First-principles data

r²SCAN+rVV10 gives Cu2 on F-terminated α-Al<sub>2</sub>O<sub>3</sub>(0001) (bridging F density 15.3 nm⁻²) (minimum-energy configuration found, non-reacted with the surface) (remark: this method missed its lab check) a −E<sub>form</sub> per atom of the adsorbed cluster, relative to isolated adatoms (positive = stable) of 1.18 eV, a detachment energy of one atom to an isolated adatom of 2.37 eV, an E/atom above the bulk metal of 2.81 eV and an average binding energy per atom of the supported cluster, free-atom reference (positive = bound) of 1.33 eV.

RPBE gives a 4-atom Ir cluster on the bare TiN(100) surface (minimum-energy configuration found, non-reacted with the surface) (remark: the same calculation in r2SCAN+rVV10 missed its lab check) a −E<sub>form</sub> per atom of the adsorbed cluster, relative to isolated adatoms (positive = stable) of 1.01 eV, a detachment energy of one atom to an isolated adatom of 1.51 eV, an E/atom above the bulk metal of 1.61 eV, an average binding energy per atom of the supported cluster, free-atom reference (positive = bound) of 4.91 eV and a fragmentation energy, N → 2 + 2 atoms, both fragments adsorbed of 2.39 eV.

r²SCAN+rVV10 predicts that a 3-atom Rh cluster on Si(111), with one H on each top Si atom (lowest form found, including any reaction with the surface) (remark: this method missed its lab check; it reacts with the surface, and a lower structure may well be missing) has a −E<sub>form</sub> per atom of the adsorbed cluster, relative to isolated adatoms (positive = stable) of 0.62 eV, an E/atom above the bulk metal of 0.59 eV and an average binding energy per atom of the supported cluster, free-atom reference (positive = bound) of 5.20 eV.

rev-vdW-DF2 predicts that a supported Ni_3 cluster on 1L SnS<sub>2</sub> (1T polytype) (minimum-energy geometry found, adsorbate–surface reaction allowed) (remark: the same calculation in r2SCAN+rVV10 missed its lab check; an atom lies within the surface; it reacts with the surface, and a lower structure may well be missing) has a −E<sub>form</sub> per atom of the adsorbed cluster, relative to isolated adatoms (positive = stable) of 0.00 eV and an E/atom above the bulk metal of 0.23 eV.